First-principles data

When Li2Ba2US5 (space group C2/m) is calculated with DFT-r2SCAN, the formation energy is -2.04 eV per atom.
When Mo$_4$GaLi$_2$Cs$_3$O$_{16}$ (space group I$\bar{4}$2d, no. 122) is calculated with DFT-r2SCAN, the formation energy is -2.26 eV per atom.
We ran DFT-r2SCAN on Pd$_6$FeCr (space group P4/mmm, no. 123) and found that its formation energy is -0.14 eV per atom.
We ran DFT-r2SCAN on La3AuAl3Ge2 (space group P-62m) and found that its formation energy is -0.74 eV per atom.
When PbSr$_2$BaI$_8$ (space group P2/m, no. 10) is calculated with r2SCAN+rVV10, the formation energy is -1.62 eV per atom.
We ran DFT-r2SCAN on CuCaGe$_2$O$_6$ (space group P2$_1$/c, no. 14) and found that its formation energy is -1.94 eV per atom.
When CuAgF$_3$ (space group P4/mmm, no. 123) is calculated with r2SCAN+U, the formation energy is -1.55 eV per atom.
We ran DFT-r2SCAN on CuRh$_2$Sc$_3$ (space group P4/mmm, no. 123) and found that its formation energy is -0.80 eV per atom.
When Al$_2$SrBa$_2$Ge$_2$ (space group Immm, no. 71) is calculated with DFT-r2SCAN, the formation energy is -0.59 eV per atom.
When Al$_2$Zn$_3$Ag (space group Pmc2$_1$, no. 26) is calculated with DFT-r2SCAN, the formation energy is 0.04 eV per atom.
When TaSr$_3$P$_4$ (space group Pnma, no. 62) is calculated with r2SCAN+rVV10, the formation energy is -1.11 eV per atom.
We ran DFT-r2SCAN on Al$_2$FeHf (space group P2$_1$/m, no. 11) and found that its formation energy is -0.34 eV per atom.
When Ba3TeSe2 (space group P-3m1) is calculated with r2SCAN+rVV10, the formation energy is -2.29 eV per atom.
We ran DFT-r2SCAN on CoNbAs$_2$ (space group Pnma, no. 62) and found that its formation energy is -0.47 eV per atom.
We ran r2SCAN+rVV10 on Cs3As2Br9 (space group P-3m1) and found that its formation energy is -1.24 eV per atom.
When Au$_3$Cu$_4$Ni (space group I4/mmm, no. 139) is calculated with DFT-r2SCAN, the formation energy is -0.01 eV per atom.
We ran DFT-r2SCAN on Tl$_3$Lu$_5$ (space group P6$_3$/mcm, no. 193) and found that its formation energy is -0.36 eV per atom.
When Al$_7$Zn$_2$Rh$_2$ (space group C2/m, no. 12) is calculated with DFT-r2SCAN, the formation energy is -0.46 eV per atom.
When hexagonal Laves phase Mg$_2$Ho is calculated with DFT-r2SCAN, the formation energy is -0.09 eV per atom.
We ran DFT-r2SCAN on In$_6$YCa$_5$ (space group Immm, no. 71) and found that its formation energy is -0.58 eV per atom.
When CaPtAuGe2 (space group P4/nmm) is calculated with DFT-r2SCAN, the formation energy is -0.67 eV per atom.
We ran DFT-r2SCAN on ZnNbTa (space group Cmme, no. 67) and found that its formation energy is -0.02 eV per atom.
We ran DFT-r2SCAN on Ir$_3$Lu$_5$ (space group P6$_3$/mcm, no. 193) and found that its formation energy is -0.89 eV per atom.
When Au$_4$Cu$_3$Ti (space group Pmma, no. 51) is calculated with DFT-r2SCAN, the formation energy is -0.16 eV per atom.